Calculated properties

TiMnIrZn in F$\bar{4}$3m was studied in GGA-PBEsol, where its net moment equals 0.49 μB/atom. Within LDA, a sheet of VSCl in C2/m (2 layers) is found to have a net moment of 0.54 μB/atom. Fe6PdPt in P4/mmm was studied in HSE, where its net moment equals 2.40 μB/atom. RbCoBiCl$_6$(11$\bar{2}$0) surface in P312 (13.4 Å film) was studied in HISS, where its net moment equals 0.33 μB/atom. Within r²SCAN, BaCoSi in P4/nmm is found to have a net moment of 0.12 μB/atom. A (010) film of Ru$_2$PtGa$_3$ (about 13 Å thick ({110} on the underlying cubic axes), with Fe for the outermost Ru) was studied in LDA, where its net moment equals 0.33 μB/atom. Within GGA-PBEsol, PtNi$_5$(10$\bar{1}$0) surface in P$\bar{3}$m1 (4.4 Å film) is found to have a net moment of 0.64 μB/atom. Within GGA-PBEsol, Co3Ag2Cu2 in I4mm is found to have a net moment of 0.68 μB/atom. Within r²SCAN, Cr$_5$Co(100) surface in Cmmm (4.0 Å film) (remark: doubtful: the cells may be in different spin or electronic states, so their differences needn't come from the stated change) is found to have a net moment of 0.38 μB/atom. NiAs-type CoSb(11$\bar{2}$0) surface (5.7 Å film) was studied in HSE, where its net moment equals 0.70 μB/atom. Sc$_5$Co$_4$Ga in P4/mmm was studied in HSE, where its net moment equals 0.15 μB/atom. The (11-20) surface of Co2Pt2Ni3 in R3m (6.5 Å film) was studied in r²SCAN, where its net moment equals 1.03 μB/atom. Within HISS, CeRh$_2$Ge$_2$(100) surface in I4/mmm (6.2 Å film) is found to have a net moment of 0.25 μB/atom. ErAu$_2$Sn in I4/mmm was studied in r²SCAN, where its net moment equals 0.70 μB/atom. BaYCo$_4$P$_4$(101) surface in P4/mmm (3.5 Å film) was studied in r²SCAN (remark: doubtful), where its net moment equals 0.40 μB/atom. IrRhCo2 in I-4m2 was studied in rev-vdW-DF2, where its net moment equals 0.61 μB/atom.